YIn2GaO6 in R3
functional: DFT-PBE
elastic constant C33: 195.7 GPa
elastic constant C44: 54.94 GPa